Simulation summary

Calculations on Pb2AlNbO6 [P4/mmm] with r²SCAN yield a formation energy of -2.34 eV per atom. With optB88-vdW, we obtain for ScAgZr2O6 [I-42m] (remark: doubtful: it includes the strain energy of another functional's geometry) a formation energy of -3.09 eV per atom. Calculations on CoNiC2 [Amm2] with MACE-MPA-0 (machine-learned potential) yield a formation energy of 0.62 eV per atom. Calculations on RbKCuBr4 [I-4m2] with revPBE (remark: doubtful: it includes the strain energy of another functional's geometry) yield a formation energy of -1.02 eV per atom. With r2SCAN+rVV10, we obtain for Mn2CoAuP2 [Pmn2_1] (remark: doubtful: it includes the strain energy of another functional's geometry) a formation energy of -0.24 eV per atom. Calculations on Bi2Te2ClI [P3m1] with PET-OMAD-S+D3(BJ) (machine-learned potential) yield a formation energy of -0.56 eV per atom. With revTPSS, we obtain for Si2CSn [Pmm2] (remark: doubtful: it includes the strain energy of another functional's geometry) a formation energy of 0.37 eV per atom. With PBE+D4, we obtain for KAgO [I4/mmm] a formation energy of -0.74 eV per atom.